When a surface Zr atom (bonded to 6 O and H; 1.3 Å below the adsorbate-free surface's top heavy atom) beside intact adsorbed SiH2Cl2 on hydroxylated monoclinic ZrO2(-111), with 4.5 bridging OH per nm² (coverage 0.75 per nm²) is calculated with r²SCAN on r²SCAN+rVV10 geometries (remark: at best metastable, as a reacted form is lower; a bond of the surface opens), the ground-state Bader charge of Zr is 2.64 e and the Bader charge on Zr in the core-hole state, including the charge of the hole is 2.65 e.
When H2O adsorbed on Ru(0001) already carrying 6.9 CH3 adsorbates per square nanometre (1.02 nm² cell) is calculated with optB88-vdW//rev-vdW-DF2 (remark: the same calculation in rev-vdW-DF2 missed its lab check on clean surfaces), the ΔE_ads (negative for stable adsorption) is -0.42 eV and the adsorption energy difference from the bare surface (positive if weaker) is 0.18 eV.
When a lone Mn adatom on 1.5% biaxially compressed Ta(110) is calculated with DFT-PBEsol (remark: not checked against measurements), the hopping barrier along the easiest diffusion direction is 0.364 eV.
We ran r²SCAN+rVV10//rev-vdW-DF2 on the reaction CH3CH2OH* → CH3CH2O* + H* on Ir(111) precovered with 1.9 (Cp) per nm² (1.61 nm² cell) (remark: the same calculation in rev-vdW-DF2 missed its lab check on clean surfaces' barriers; the layer has a lower arrangement that the search missed; any barrier to entering the layer is left out) and found that its saddle-point energy with respect to the gaseous reactant is -0.17 eV.
We ran r²SCAN ΔSCF on r²SCAN+rVV10 geometries on an O atom (bonded to 2 O) of intact adsorbed O3 on fluorinated monoclinic HfO2(-111), with 18.3 F per nm² (coverage 0.76 per nm²) (remark: its lab check passed, but had no case like this; the surface is metastable, as it has a lower form; functionals disagree widely) and found that its O 1s XPS shift due to initial-state effects, measured from the substrate's own peak is 7.59 eV.
When Hf-site Zn near the a-HfO2/a-InGaZnO4 interface (1.3 Å into the amorphous HfO2 from interface 2, at a site bonded to 6 O) is calculated with DFT-HSE06 (remark: one site in one model; shallow levels aren't counted; includes a wider rearrangement of the stack), the q(E_F = E_VBM), a-InGaZnO4 is 2 e and the stable charge state at the CBM of amorphous InGaZnO4 is -2 e.
We ran r²SCAN+rVV10 on the reaction Si-O + HBr → Si-Br + H-O of one molecule with one Si-O bond in amorphous Si36F8O68 representing fluorosilicate glass (SiOF) with 7 at.% F (at one 1.62 Å bond picked as typical, with the attacked Si bonded to 4 O, and the leaving O to 2 Si at an angle of 142° to the bond, in the product) (remark: the glass is a bond-switching model) and found that its internuclear distance r between the attacked silicon and the leaving oxygen is 3.24 angstrom, its r(Si_attacked–Br_molecule) is 2.19 angstrom, its separation between the incoming molecule's Br and the transferred H is 2.67 angstrom and its internuclear distance r from the migrating H to the leaving-group O is 0.96 angstrom.
When the elementary reaction Si2Cl6* → SiCl2SiCl3* + Cl* on Si-terminated MoSi2(112) (tetragonal phase) at a preadsorbed Si coverage of 16.9 nm⁻² (1.24 nm² cell) is calculated with harmonic transition-state theory on rev-vdW-DF2 (remark: this method missed its lab check on clean surfaces' barriers; the layer has a lower arrangement that the search missed; the surface itself rearranges; counts from the reactant's rearranged layer; DFT didn't follow the whole path; may be too fast, as any rise to the separated fragments isn't counted), the log10 of the reaction probability per incident gas molecule at 300 °C is -1.5.
When the Si-Si cleavage step of SiGe etching by aqueous HF (modeled with the Si(OH)3-Si(SiH3)2GeH3 cluster) (3 further explicit waters, etchant at 1 mol/L, associative path) is calculated with r²SCAN-D4/SMD//B3LYP-D4 (remark: this method missed its lab check; the change with temperature is unreliable), the lg(k/s⁻¹) per bond from Eyring theory at 80 °C and c(etchant) = 1 mol/L is 4.6.
We ran rev-vdW-DF2 on cyclo[C(CHCO)CHCHCHCH]* fragmentation to cyclo[C(CH)CHCHCHCH]* + CO* on the (100) surface of rhodium (remark: this method missed its lab check) and found that its forward barrier E_a,fwd, referenced to the adsorbed reactant is 0.54 eV.
We ran DFT-PBEsol on the band of the bend of OH bonded to Si (the 2nd highest in wavenumber of 3 such; one mode per cell) at the reacting site before the step Mg-O-H* + HfCl4 → Mg-O-HfCl3* + HCl (earlier: MgCp2 binds at O-H and loses Cp as CpH, then H2O replaces the grafted group's Cp with OH, releasing CpH) on hydroxylated (101) face of α-cristobalite SiO2 with 4.9 OH nm⁻² present as single silanols (1.6 nm² cell) (remark: not checked against measurements; other bonds also changed, which the equation doesn't show) and found that its IR intensity per cell with the field normal to the surface is 13 km/mol.
We ran rev-vdW-DF2 on an adsorbed F atom on CoSi(100) with mixed Co–Si termination (the most weakly bound atom of an adsorbed layer of 5.1 F atoms/nm² (4 per cell), with the others left on the surface, most stable site) and found that its F z-coordinate relative to the top atoms of the clean slab (positive towards vacuum) is 1.74 angstrom, its minimum F–Si interatomic distance is 1.65 angstrom, its d(F–F) to the nearest other atom of the adlayer is 4.42 angstrom and its Bader net atomic charge Q(F) is -0.83 e.